First-principles data

r²SCAN predicts that ScTiGa2 (P4/mmm) has a small-sphere absorption in water over the 400–700 nm range of 14 μm²/μm³ and a small-sphere absorption in water over the 700–1350 nm range of 6.6 μm²/μm³.

r2SCAN+U gives rhombohedral CrPoO2 (R-3m, #166) a magnetisation μ0M of 0.63 T and a DOS spin polarization at EF of 32 %.

r²SCAN gives orthorhombic K2MgAu4S4 (Ibam, #72) an energy above hull (E_hull) of 0.0 meV per atom, a cohesive energy (E_coh) of 3.47 eV per atom, a density of 6.25 g/cm3 and a ΔEf with SOC of -0.829 eV per atom.

r²SCAN gives tetragonal CuAg3Au4 (I4/mmm, #139) a wavelength of the dip in reflectivity of 440 nm and a reflectivity at the bottom of the spectral dip of 43 %.

r²SCAN gives monoclinic Ca3Rh2Si4 (C2/m, #12) a small-sphere absorption in water over the 400–700 nm range of 17 μm²/μm³ and a small-sphere absorption in water over the 700–1350 nm range of 7.4 μm²/μm³.

r²SCAN predicts that tetragonal ScCu5Ga2 (P4/mmm, #123) has a formation energy per atom of -0.19 eV per atom.

r2SCAN+rVV10 gives CsPbCuS2 (P2/c) a mean Bader charge on cesium atoms of 0.81 e, a mean Bader charge on lead atoms of 0.90 e, a mean Bader charge on copper atoms of 0.33 e and a mean Bader charge on sulfur atoms of -1.02 e.

r2SCAN+rVV10 gives C13H15ClO (P-1) a ΔE(VB1–VB2) of 0.00 eV.

r²SCAN predicts that V2WCr (P4/mmm) has an average atomic basin volume of vanadium from Bader analysis of 10.9 Å3, an average atomic basin volume of tungsten from Bader analysis of 18.9 Å3 and an average atomic basin volume of chromium from Bader analysis of 13.9 Å3.

r2SCAN+rVV10 predicts that monoclinic CeTe2Br2 (C2/m, #12) has a mean Bader charge on cerium atoms of 1.85 e, a mean Bader charge on tellurium atoms of -0.29 e and a mean Bader charge on bromine atoms of -0.64 e.

r2SCAN+U gives Ba3Cu3Sc4O12 (I4/mcm) a Ba 5p PDOS per atom integrated over occupied states of 5.9, an occupied Ba 5p band centre relative to the VBM of -11.42 eV, a Cu 3d PDOS per atom integrated over occupied states of 9.3, an occupied Cu 3d band centre relative to the VBM of -4.06 eV, a Sc 3d PDOS per atom integrated over occupied states of 1.3 and an occupied Sc 3d band centre relative to the VBM of -2.80 eV.

r2SCAN+rVV10 predicts that tetragonal Sr3BiTe4 (I4/mmm, #139) has a formation energy per atom of -1.51 eV per atom.

r2SCAN shifted to the HSE06 gap predicts that hexagonal K6BaO4 (P63mc, #186) has a direct-transition absorption onset at α = 1 × 10⁴ cm⁻¹ of 3.53 eV, a calculated absorption edge offset above Eg of 0.39 eV, a direct-transition absorption onset at α = 10 × 10⁴ cm⁻¹ of 4.09 eV, a direct-transition absorption coefficient α(589 nm) of 0.00 per μm and a photovoltaic efficiency limit of a 0.5 μm film from direct optical transitions of 1.2 %.

r2SCAN+U predicts that PaTaVO6 (P-31c) has a net magnetization of 0.00 μB per atom.

HSE predicts that triclinic Cu2FeCl6 (P-1, #2) has a calculated energy band gap of 1.32 eV.

r²SCAN gives orthorhombic Sc5ON4 (Immm, #71) a Sc 3d projected DOS at the Fermi level (states/eV per Sc atom) of 0.25, an O 2p projected DOS at the Fermi level (states/eV per O atom) of 0.023 and a N 2p projected DOS at the Fermi level (states/eV per N atom) of 0.034.